r²SCAN+D3(BJ) run on AmNTe in P4/nmm finished: V/N = 19.7 Å3/atom
MS-B86bl run on Rh5Co in P2/m, uud state finished: maximum local spin moment = 1.943 Bohr magnetons, E − E(parallel-spin start) = -11.01 meV per Co atom
BEEF-vdW run on Na2WBr6 in Fm-3m (remark: without LO-TO splitting) finished: maximum zone-center phonon frequency (no LO-TO splitting) = 213 cm^-1
DFT (r2SCAN) run on BaSrHg2Sb2 in P-3m1, at 4 GPa finished: a = 5.100 Å, lattice constant c = 7.782 Å, crystallographic density D_x = 8.239 g/cm3, avg. NN distance r_NN = 3.125 Å, minimum first-shell distance around Hg = 2.980 Å, longest Hg–neighbour distance in the first coordination sphere = 3.360 Å